| formula | symmetry | case | method | result |
|---|---|---|---|---|
| cesium iron gallium sulfide (Cs2FeGaS4) | C2 | +3% (001) biaxial strain | r2SCAN | maximum local spin moment 3.631 Bohr magnetons |
| IrAgCdSn intermetallic | P2_1 | - | PBE | unit-cell edge length a 5.218 Å; cell parameter along the b axis 5.379 Å; cell length c 5.542 Å; density 11.45 g/cm³; average nearest-neighbour interatomic distance 2.719 Å; angle β between the conventional lattice vectors a and c 97.82 ° |